Calculated properties

Q: What does r²SCAN give for the (010) facet of Sc2SbBi (space group Pbcm, no. 57) (10.8-Å-thick slab)?
A: The density of states within about 0.2 eV of the Fermi level is 0.147 states/eV per atom.

Task: estimate the PET-MAD-S 1.6+D3(BJ) (machine-learned potential) result for a 2D slab of 12H-CdI2 (space group P-3m1, no. 164) (1-layer slab).
Answer: cleavage energy 0.22 J/m²

Task: estimate the r²SCAN result for Ir8Pt (space group C2/m).
Answer: theoretical band gap 0.00 eV

Task: estimate the r2SCAN+SOC result for a Sn_Si center (site 1 of 3) in Ni2PtSi3 (space group R3m, no. 160) (1/12 substitution).
Answer: density of states within about 0.4 eV of the Fermi level 0.387 states/eV per atom

Task: estimate the GGA-PBEsol result for the (11-20) facet of CuLuO2 (space group R-3m, no. 166) (3.4-Å-thick slab).
Answer: electron affinity 2.73 eV

Task: estimate the GGA-PBEsol result for a neutral H interstitial in Cd3ZnS4 (space group Cc) (32-atom cell).
Answer: theoretical widest gap near the Fermi level 1.111 eV and theoretical gap between filled and empty levels 0.000 eV

Q: What does r²SCAN give for a neutral Hf_Ti center (site 1 of 4) in Ti9HfGe6 (space group P312, no. 149) (32-atom cell, chemical potentials of the pure elements)?
A: The formation energy is -0.12 eV.

Task: estimate the HSE result for the (110) facet of RhNb8 (space group I4/mmm, no. 139) (6.8-Å-thick slab).
Answer: work function 4.66 eV

Task: estimate the r²SCAN result for the (10-10) surface of ZrTiGe (space group P-62m) (18.3 Å film).
Answer: density of states within about 0.2 eV of the Fermi level 0.787 states/eV per atom

Q: What does r2SCAN+SOC give for AlAg2La8 (space group C2/m, no. 12)?
A: The formation energy is -0.18 eV per atom.

Q: What does GGA-PBEsol give for a Sn_Ni center (site 1 of 2) in IrNi2MgO6 (space group R3, no. 146) (1/8 substitution)?
A: The density of states within about 0.4 eV of the Fermi level is 0.507 states/eV per atom, the spin polarisation near the Fermi level is 24.59 %, the net spin moment of the cell is 4.006 μB and the largest spin moment on one atom is 0.744 μB.

Q: What does HSE give for a (100) thin film of RhRu5 (t_film ≈ 12 Å, surface ∥ parent {10-11}_hex)?
A: The work function is 5.13 eV.

Task: estimate the HLE17 result for the (11-20) facet of Sc2AsS (space group R-3m, no. 166) (13.1-Å-thick slab).
Answer: work function 4.21 eV

Q: What does r²SCAN give for the (001) facet of SnAgYTe3 (space group P21/m, no. 11) (9.4-Å-thick slab)?
A: The ionization potential is 5.29 eV.

Q: What does r2SCAN+D3(BJ) give for a Ta_Nb center in 1T-NbS2 (1/9 substitution)?
A: The substitution energy is -0.13 eV.

Q: What does HISS give for NbV3Mo2Si4 (space group Amm2)?
A: The theoretical band gap is 0.00 eV.